DFT results

When CoMn₂Sn (Imm2) is calculated with r2SCAN, the bulk modulus is 101 GPa.
We ran r2SCAN+rVV10 on Ge₃Se₄ (P1̄) and found that its volume is 25.4 Å³/atom.
We ran r2SCAN+rVV10 on AsCuGeSe (R3m) and found that its formation energy is -0.18 eV/atom.
We ran r2SCAN on AgAl₂Pr (R3̄m) (remark: 4f moments left out) and found that its magnetic moment is 0.00 μB/atom.